Computed values

Task: estimate the WC result for NaIrSe2 (space group R-3m).
Answer: mean electron mass 0.27 m_e

Q: What does DFT (PBEsol) give for SrZn$_2$P$_2$ (space group P-3m1)?
A: The mean electron mass is 0.32 m_e.

Q: What does DFT (r2SCAN) give for CsRb5Cl2Br4 (space group C2/m)?
A: The mean electron mass is 0.40 m_e.

Q: What does mTASK give for Rb$_2$Au$_2$SeS$_3$ (space group Amm2)?
A: The mean electron mass is 0.79 m_e.

Task: estimate the PBEsol+U result for CaCdSi$_2$N$_4$ (space group I-4).
Answer: mean electron mass 0.34 m_e

Task: estimate the hybrid DFT (HSE06) result for BaSrSn$_2$S$_4$ (space group P2/m).
Answer: mean electron mass 0.29 m_e

Task: estimate the DFT-LDA result for HfOHI (space group R-3m).
Answer: mean electron mass 0.76 m_e

Task: estimate the TASK result for RbSr$_2$O$_6$I (space group R-3).
Answer: mean electron mass 0.93 m_e